How well do first-principles methods describe Sr3Ga3N5 (P-1)?

Density
- calculated, hybrid DFT (HSE06): 5.35 g/cm³
- calculated, r²SCAN+rVV10: 5.4 g/cm³
- calculated, DFT (r2SCAN): 5.34 g/cm³
- measured: 5.322 g/cm³ (triclinic, calculated from X-ray cell)